First-principles data

With r2SCAN ΔSCF on r2SCAN+rVV10 geometries, we obtain for a Si atom (bonded to 3 O and C) of gaseous (3-aminopropyl)triethoxysilane (APTES) (molecule in isolation) a core-level Si 2p3/2 binding energy (from the vacuum level, calibrated to one measured line) of 106.84 eV, a core-level Si 2p3/2 binding-energy shift (relative to Si bonded to 4 H in gaseous SiH4) of -0.26 eV, an initial-state part of the Si 2p3/2 shift (relative to Si bonded to 4 H in gaseous SiH4) of 0.17 eV and a final-state (screening) part of the Si 2p3/2 shift (relative to Si bonded to 4 H in gaseous SiH4) of -0.43 eV.

Calculations on a surface Si atom (bonded to F and 3 O; 1.4 Å below the surface's top heavy atom; one of 4 alike) of α-cristobalite SiO2(101) with 4.9 F per nm² with PBEsol ΔSCF on r2SCAN+rVV10 geometries (remark: its lab check passed, but had no case like this) yield a core-level Si 2p3/2 binding energy (from the vacuum level, calibrated to one measured line) of 109.74 eV and a core-level Si 2p3/2 binding-energy shift (relative to the substrate's own line) of 0.23 eV.

Calculations on a Si atom (in SiH3; bonded to 3 H, and to O of the surface) of reacted trisilylamine (split into SiH3 (on O) and H6NSi2 (on Zr)) on ZrO2(-111) (monoclinic, clean surface) (adsorbate coverage of 0.75 per nm²) with HSE06 ΔSCF on r2SCAN+rVV10 geometries (remark: its lab check passed, but had no case like this; other products may be lower) yield a core-level Si 2p3/2 binding energy (from the vacuum level of the adsorbate-free surface, calibrated to one measured line) of 106.50 eV.

Calculations on a surface Si atom (bonded to Si and 2 Ge, and to O of the adsorbate; 0.1 Å below the adsorbate-free surface's top heavy atom) beside reacted acetic acid (turned into C2H5O2 (with H from the slab, on Si)) on H-terminated Si0.5Ge0.5(100)-(2×1) (one H per dimer atom) (adsorbate coverage of 0.82 per nm²) with HSE06 ΔSCF on r2SCAN+rVV10 geometries (remark: one random arrangement of the alloy; other products may be lower) yield a core-level Si 2p3/2 binding energy (from the vacuum level of the adsorbate-free surface, calibrated to one measured line) of 104.83 eV and a core-level Si 2p3/2 binding-energy shift (relative to the substrate's own line) of 0.83 eV.

With r2SCAN ΔSCF on r2SCAN+rVV10 geometries, we obtain for a surface Si atom (bonded to 4 Ni and Si, and to C of the adsorbate; 0.2 Å above the adsorbate-free surface's top heavy atom; one of 2 alike) beside reacted AlMe3 (split into C2H6Al (on Ni and Si) and CH3 (on Si)) on bare NiSi(010), in the setting Pnma, whose b is the shortest axis (coverage 0.89 per nm²) (remark: its lab check passed, but had no case like this; the thin slab distorts; the surface is metastable, as it has a lower form; other products may be lower) a core-level Si 2p3/2 binding energy (from the Fermi level, calibrated to one measured line) of 99.24 eV, a core-level Si 2p3/2 binding-energy shift (relative to the substrate's own line) of -0.32 eV, an initial-state part of the Si 2p3/2 shift (relative to the substrate's own line) of -0.43 eV and a final-state (screening) part of the Si 2p3/2 shift (relative to the substrate's own line) of 0.11 eV.

With PBEsol ΔSCF on r2SCAN+rVV10 geometries, we obtain for a surface Si atom (bonded to 3 Si, and to O of the adsorbate; level with the adsorbate-free surface's top heavy atom) beside reacted acetic acid (turned into C2H5O2 (with H from the slab, on Si)) on H-terminated Si(110) (one H per top-layer Si atom) (adsorbate coverage of 0.80 per nm²) (remark: other products may be lower) a core-level Si 2p3/2 binding energy (from the vacuum level of the adsorbate-free surface, calibrated to one measured line) of 104.74 eV and a core-level Si 2p3/2 binding-energy shift (relative to the substrate's own line) of 0.72 eV.

With r2SCAN ΔSCF on r2SCAN+rVV10 geometries, we obtain for a surface Si atom (bonded to 2 Si and 4 Ti, and to C of the adsorbate; level with the adsorbate-free surface's top heavy atom) beside intact adsorbed HCOOH on bare C54-TiSi2(001) (coverage 0.64 per nm²) (remark: its lab check passed, but had no case like this; the thin slab distorts; the surface is metastable, as it has a lower form) a core-level Si 2p3/2 binding energy (from the Fermi level, calibrated to one measured line) of 99.29 eV, a core-level Si 2p3/2 binding-energy shift (relative to the substrate's own line) of 0.32 eV, an initial-state part of the Si 2p3/2 shift (relative to the substrate's own line) of 0.26 eV and a final-state (screening) part of the Si 2p3/2 shift (relative to the substrate's own line) of 0.06 eV.

Calculations on a surface Si atom (bonded to 3 Co and Si, and to N of the adsorbate; 0.3 Å above the adsorbate-free surface's top heavy atom; one of 2 alike) beside reacted Ta(NMe2)5 (split into C8H24N4Ta (on Co and Si) and C2H6N (on Si)) on clean Si-Co-Si trilayer-terminated CoSi2(111) (adsorbate coverage of 0.91 per nm²) with PBEsol ΔSCF on r2SCAN+rVV10 geometries (remark: its lab check passed, but had no case like this; other products may be lower) yield a core-level Si 2p3/2 binding energy (from the Fermi level, calibrated to one measured line) of 99.63 eV and a core-level Si 2p3/2 binding-energy shift (relative to the substrate's own line) of 0.05 eV.

Calculations on a Si atom (bonded to 2 H) of gaseous silylene (SiH2) (molecule in isolation) with r2SCAN ΔSCF on r2SCAN+rVV10 geometries yield a core-level Si 2p3/2 binding energy (from the vacuum level, calibrated to one measured line) of 108.28 eV, a core-level Si 2p3/2 binding-energy shift (relative to Si bonded to 4 H in gaseous SiH4) of 1.19 eV, an initial-state part of the Si 2p3/2 shift (relative to Si bonded to 4 H in gaseous SiH4) of 0.78 eV and a final-state (screening) part of the Si 2p3/2 shift (relative to Si bonded to 4 H in gaseous SiH4) of 0.41 eV.

Calculations on a Si atom (in F3Si; bonded to 3 F, and to O and F of the surface) of reacted SiF4 (split into F3Si (on Al, F and O) and F (on Al)) on Al2O3 (amorphous, 7.2 surface F per nm²) (adsorbate coverage of 0.90 per nm²) with r2SCAN ΔSCF on r2SCAN+rVV10 geometries (remark: its lab check passed, but had no case like this; one small patch, and a learned potential made the glass; the surface is metastable, as it has a lower form; other products may be lower) yield a core-level Si 2p3/2 binding energy (from the vacuum level of the adsorbate-free surface, calibrated to one measured line) of 110.98 eV.

With r2SCAN ΔSCF on r2SCAN+rVV10 geometries, we obtain for a Si atom (bonded to O and 3 C) of intact adsorbed SiMe3(OMe) on pristine Cu(111) (adsorbate coverage of 1.14 per nm²) (remark: its lab check passed, but had no case like this; the hole is probably overscreened in this small cell) a core-level Si 2p3/2 binding energy (from the Fermi level, calibrated to one measured line) of 101.23 eV.

With PBEsol ΔSCF on r2SCAN+rVV10 geometries, we obtain for a Si atom (in SiH3; bonded to 3 H, and to 3 Co of the surface) of reacted SiH4 (split into SiH3 (on Co) and H (on Co)) on pristine Co(0001) (adsorbate coverage of 1.19 per nm²) (remark: its lab check passed, but had no case like this; other products may be lower) a core-level Si 2p3/2 binding energy (from the Fermi level, calibrated to one measured line) of 99.76 eV.